Calculated properties

r²SCAN predicts that In on Ga's site in zinc-blende GaP (F-43m) has a Bader charge of the In atom in charge state 0 of 0.95 e.

r²SCAN predicts that Nb replacing Al in amorphous Al₂O₃ between molybdenum (110) electrodes (distance 2.4 Å to the electrode's outermost atomic plane, interface 1, bonds to 4 O, 8.9×10¹³ cm⁻²) (remark: one site in one model; includes another atom's leaving its site) has a Bader electron transfer from the defect to the electrode of 0.36, a d(Nb–O), shortest bond of the Nb atom of 1.88 Å and a net atomic charge of Nb from Bader analysis of 2.02 e.

G0W0@PBEsol on r2SCAN+rVV10 geometries gives the layered Ruddlesden-Popper perovskite Sr₂TiO₄ (film orientation: (001), biaxial strain: -1%, SG: I4/mmm) (remark: not checked against measurements) a calculated bandgap of 4.29 eV.

DD-PBE0 predicts that a substitutional nitrogen impurity (N_O) in an amorphous oxide of Ga and Zn in the atomic ratio 1:5 (O site, originally CN = 4 with r(O–Zn) = 1.90, 1.95, 1.99, 2.06 Å) (remark: a learned potential made the glass; not checked against measurements, and a related check on crystals missed; one site in one model) has an energy change on filling the oxygen vacancy from ½N₂ (charge 0 before and -1 after, Fermi level at the conduction band edge, negative if favourable) of -0.64 eV and an energy change on filling the oxygen vacancy from ½N₂ (charge +2 before and -1 after, Fermi level at the conduction band edge, negative if favourable) of -2.18 eV.

r2SCAN ΔSCF predicts that an oxygen divacancy (VO–VO) in bromellite (BeO) (charge 0, atom: Be with 2 O at 1.65 Å, 1.6 Å from the defect) (remark: such values missed their lab check, which had only other elements) has a Be 1s core-level shift relative to the perfect crystal of -1.09 eV, a Be 1s initial-state CLS vs. defect-free bulk of 0.27 eV and a final-state term of the Be 1s CLS (referenced to the defect-free bulk) of -1.36 eV.

PBE0-D3(BJ) gives gaseous ReH(CO)5 a R(Re-H), central atom-ligand of 1.726 Å, a R(Re-C), central atom-ligand of 1.989 Å, an IAO atomic charge at the Re center of 0.39 e and an atoms-in-molecules (AIM) charge of the central Re atom of 1.28 e.

r²SCAN gives F at the O position (FO) in quartz (SiO₂) (#154) (charge state +1, C1 symmetry) an average F–Si bond length over 2 bonds to the defect F of 1.754 Å and a net spin magnetic moment of 0 μ_B.

LAK on r2SCAN geometries predicts that an O atom (bonded to 2 Ga and 1 Zn; 3.24 Å from the defect) at interstitial H (charge +1; as a hydroxyl; nearest metals Ga at 2.4 Å, In at 2.6 Å, Zn at 2.8 Å, Ga at 3.2 Å and Zn at 3.3 Å) in amorphous InGaZnO4 of low density (4.75 g/cm³) (remark: such values missed their lab check; a learned potential made the glass) has a ¹⁷O quadrupole coupling C_Q (eQV_zz/h) of 4.47 MHz.

PBEsol on HSE06 geometries gives interstitial O (Oᵢ) in MgO (#225) (charge +1, spin 1/2, about C2h symmetry, nucleus: Mg with 6 O at 1.94 to 2.17 Å, 1.95 Å from the atom with the most spin, mean of 4 alike) (remark: the isotropic part lacks core polarization) a ²⁵Mg Fermi contact term a_iso of 1.05 MHz and a b(²⁵Mg) = (A∥ − a)/2 of -0.22 MHz.

r²SCAN predicts that P at the Zn position (PZn) in B4 ZnO (charge state +3) has a phosphorus–oxygen distance for the 4 closest oxygen neighbors of 1.56 Å and a harmonic phosphorus–oxygen stretch constant for the 4 closest oxygen atoms of 25.1 eV/Å².

DD-r2SCAN predicts that Rh at the Si position (RhSi) in 4H-SiC (#186) (energetically preferred configuration in each charge state) (remark: not checked against measurements) has a relaxation volume ΔV_rel of the 0 charge state of 5.2 Å3, a rate of change of formation energy with (001) in-plane biaxial tensile strain at charge 0 of -73 meV/% and a slope of defect formation energy vs. axial tensile strain, uniaxial stress in the [100] direction, q = 0 of -29 meV/%.

scalar-relativistic Hartree-Fock predicts that an isolated system of one neutral manganese atom and one neutral palladium atom (lowest-energy electronic solution found, vs. two non-interacting atoms) (remark: not checked against measurements) has a pair potential V(r) at r = 1.2 Å of 51.89 eV, a pair potential V(r) at r = 1.3 Å of 35.49 eV, a pair potential V(r) at r = 1.4 Å of 23.77 eV, a pair potential V(r) at r = 1.5 Å of 15.97 eV, a pair potential V(r) at r = 1.6 Å of 10.24 eV and a pair potential V(r) at r = 1.8 Å of 3.930 eV.

RPBE//rev-vdW-DF2 predicts that the reaction of adsorbed TiF with adsorbed H to give adsorbed Ti and adsorbed HF on the Al-terminated (110) surface of Al₃Ti (remark: this method puts whole depositions too far uphill) has an energy of reaction with all species adsorbed separately of 2.14 eV.

transition-state theory on r2SCAN+rVV10 with PBEsol's prefactor predicts that a single Rh adatom at a B step (with a triangular microfacet), with Ge in every second site of its edge, of Rh(111) (remark: this method missed its lab check on barriers; the adatom is metastable, as it's lower once it enters or rearranges the surface; the slab's magnetism may be an artefact; the added element's arrangement is assumed) has a hop frequency per pathway along the bottom of the step at 25 °C of 0.78 s⁻¹, a hop frequency per pathway along the bottom of the step at 100 °C of 240 s⁻¹, a hop frequency per pathway along the bottom of the step at 250 °C of 170000 s⁻¹ and a hop frequency per pathway along the bottom of the step at 400 °C of 6.5e+06 s⁻¹.

r2SCAN+rVV10//rev-vdW-DF2 gives the reaction CH3C(CH2)C(C)CH2* → CH2C(C)C(CH2)CH2* + H* on Ru(10-15) (remark: not checked against measurements) an energy of reaction with all species adsorbed separately of -0.15 eV.

rev-vdW-DF2 with spin-orbit coupling predicts that a bilayer of GaSe-type In2SSe (Se-In-In-S from the bottom) on InSe in AbbA BaaB stacking (anion positions in capital letters, lowest plane first, strained to remove the lattice mismatch) (remark: not checked against measurements) has a calculated bandgap of 1.00 eV.

B2GP-PLYP-D3(BJ)//ωB97X-D3(BJ) predicts that the gas-phase dissociative electron attachment e⁻ + BHFCl → BHF⁻ + Cl (remark: not checked against measurements) has an Eth (thermochemical, 0 K) of 5.06 eV.

optB88-vdW//rev-vdW-DF2 predicts that breakdown of Al(CH₂CHCH₂)(CH₃) already adsorbed on Al/Ni-terminated NiAl(110) into Al(CH₃)* and CH₂CHCH₂* (remark: this method puts whole depositions too far uphill) has an energy of reaction with all species adsorbed separately of 0.09 eV.

HSE06 ΔSCF on r2SCAN geometries predicts that a Ga atom (with a share of the trapped electrons; neighbours O at 1.88, 1.88 and 1.92 Å; nearest metal Ga at 2.48 Å; 4.72 Å from the defect) at an O vacancy holding one H (charge -1; as H on metal; the missing O was bonded to 2 Ga and 1 Zn; nearest metals Ga at 1.9 Å, Zn at 1.9 Å, Ga at 2.4 Å, Zn at 3.2 Å and Ga at 3.3 Å) in amorphous Ga-Zn-O with Ga:Zn = 1:1 (remark: not checked against measurements; a learned potential made the glass; metals trap two of the electrons, and in HSE06 such forms are almost never as stable as charge +1; without the cell's charged background, about 0.2 eV higher per unit of positive charge) has a gallium 2p core-level binding energy minus its mean value in the film without defects of -0.80 eV.

PBEsol on HSE06 geometries gives Sb at the Si position (SbSi) in β-Si₃N₄ (charge 0, spin 1/2, about Cs symmetry, nucleus: N with 2 Si at 1.67 to 1.70 Å and 1 Sb at 2.03 Å, 2.03 Å from the atom with the most spin, mean of 2 alike) (remark: this charge is never the stable one) an isotropic part of the nitrogen-14 hyperfine tensor of 67.3 MHz, a ¹⁴N anisotropic hyperfine constant b (A∥ = a + 2b) of 10.4 MHz, a quadrupolar coupling constant CQ for nitrogen-14 of -1.92 MHz and an atomic spin population (Voronoi partitioning) of 0.205 electrons.

RPBE//r2SCAN+rVV10 predicts that the reaction Hf(OCH3)3* + F* → Hf vacancy + HfF(OCH3)3(g) at a top Hf atom (originally bonded to already come out onto the surface, 6.3 Å from its site, and has 6 F) on surface-fluorinated monoclinic HfO₂(-111) (F coverage: 18.3 atoms/nm²) (1.31 nm² cell of a rebuilt version of the surface) (remark: not checked against measurements; includes a rearrangement of the surface; the surface has many rebuilt forms, and lower ones may exist; the surface is metastable, as it has a lower form) has an E_des(etch product) of -0.06 eV.

r²SCAN gives a Zn atom (bonded to 4 O; to 5 O without the defect; 3.02 Å from the defect) at interstitial H (charge +1; as a hydroxyl; nearest metals Ga at 2.5 Å, Ga at 2.5 Å, Zn at 2.5 Å, Zn at 2.5 Å and Ga at 2.6 Å) in amorphous Ga-Zn-O with Ga:Zn = 5:1 (remark: such values missed their lab check; a learned potential made the glass; includes a lasting rearrangement of the glass) an electric quadrupole interaction constant C_Q(⁶⁷Zn) of 15.4 MHz and an EFG tensor asymmetry of 0.56.

r²SCAN gives Co in an interstitial position (Coᵢ) in ZrB₂ (#191) (remark: not checked against measurements; may not be converged with the cell's size; it pushes an atom of B off its site) a dissolution energy of Co, referenced to bulk Co of 6.27 eV.

r²SCAN predicts that the W-Cl complex formed by replacing two Cu atoms with one W and one Cl in Cu (#225) (separated by 4.92 Å in a supercell with 108 lattice sites, nominal site-to-site distance 5.05 Å, 1 host atom adjacent to both) (remark: this method missed its lab check on indium's pairs in Cu and Ag) has a pair binding energy (positive when binding is favorable) of 0.072 eV.